wurtzite GaN (P63mc), manganese-indium pair (MnGa–InGa), charge 0, spin 2, about Cs symmetry, nucleus: Ga with 4 N at 1.94 Å, 3.26 Å from the atom with the most spin, mean of 2 alike
functional: HSE06
remark: the isotropic part lacks core polarization
Fermi contact term for ⁶⁹Ga: 10.3 MHz
dipolar hyperfine coupling T(⁶⁹Ga) (A∥ = A_iso + 2T): 0.72 MHz